Calculated properties

crystal	symmetry	case	theory	result
Ba5Ga5Sn	P-6m2	strontium on the barium site (14-fold site), 1 in every 15 substituted	r²SCAN	substitution energy 0.12 eV
Rb2TeO2F4	-	(110)-oriented film, ~10 Å slab cut parallel to {10-10} of the hexagonal parent structure, with K occupying the outermost Rb sites	HSE06	theoretical band gap 5.03 eV
Ag2TeI4	I4/m	-	PBEsol	volume 34.6 Å³/atom
Ag2HgGeTeS3	P1	-	r²SCAN	mean distance from S to its 4 nearest neighbours 2.505 Å